[DFT (r2SCAN)] Fe3Co (Cmcm): elastic constant (C11) = 285 GPa, elastic constant (C12) = 154 GPa, elastic constant (C13) = 150 GPa, elastic constant (C22) = 362 GPa, elastic constant (C23) = 92.4 GPa, elastic constant (C33) = 358 GPa